DFT results

rev-vdW-DF2 run on CdGa2SnAs4 (I-42m) finished: C44 = 35.67 GPa, highest zone-center phonon frequency of the computed cell = 227.9 cm^-1, Poisson's ratio νH in the Hill approximation = 0.278, longitudinal acoustic velocity (polycrystalline average) = 4.151 km s⁻¹, polycrystalline transverse sound velocity = 2.301 km s⁻¹, Debye temperature (elastic) = 255.5 K
PET-OMat-S (machine-learned potential) run on FeRh4 (I4/m) (remark: not the ground state) finished: C44 = 193.3 GPa, highest zone-center phonon frequency of the computed cell = 230.1 cm^-1, Poisson's ratio νH in the Hill approximation = 0.200, longitudinal acoustic velocity (polycrystalline average) = 5.894 km s⁻¹, polycrystalline transverse sound velocity = 3.611 km s⁻¹, Debye temperature (elastic) = 500.5 K
PET-OMat-S (machine-learned potential) run on HgHfCl6 (R-3, no. 148) finished: C44 = 4.97 GPa, Poisson's ratio νH in the Hill approximation = 0.339, longitudinal acoustic velocity (polycrystalline average) = 2.251 km s⁻¹, polycrystalline transverse sound velocity = 1.110 km s⁻¹, Debye temperature (elastic) = 123.5 K
PET-MAD-S 1.6 (machine-learned potential) run on RbCsCaH4 (I4mm, no. 107) finished: C44 = 11.19 GPa, Poisson's ratio νH in the Hill approximation = 0.178, longitudinal acoustic velocity (polycrystalline average) = 3.582 km s⁻¹, polycrystalline transverse sound velocity = 2.241 km s⁻¹, Debye temperature (elastic) = 260.9 K
MACE-MPA-0 (machine-learned potential) run on Zr4AuSnC2 (P-6m2) finished: C44 = 59.37 GPa, Poisson's ratio νH in the Hill approximation = 0.301, longitudinal acoustic velocity (polycrystalline average) = 5.357 km s⁻¹, polycrystalline transverse sound velocity = 2.856 km s⁻¹, Debye temperature (elastic) = 364.9 K
GFN1-xTB (tight binding) run on Nb7V (I4/mmm) finished: C44 = 56.36 GPa, Poisson's ratio νH in the Hill approximation = 0.347, longitudinal acoustic velocity (polycrystalline average) = 4.644 km s⁻¹, polycrystalline transverse sound velocity = 2.246 km s⁻¹, Debye temperature (elastic) = 288.7 K
PET-MAD-S 1.6 (machine-learned potential) run on YAg3Ge (P4mm) finished: C44 = 34.13 GPa, Poisson's ratio νH in the Hill approximation = 0.319
SevenNet-l3i5 (machine-learned potential) run on CaCdO2 (R-3m) finished: C44 = 38.58 GPa, Poisson's ratio νH in the Hill approximation = 0.320, longitudinal acoustic velocity (polycrystalline average) = 5.524 km s⁻¹, polycrystalline transverse sound velocity = 2.844 km s⁻¹, Debye temperature (elastic) = 394.6 K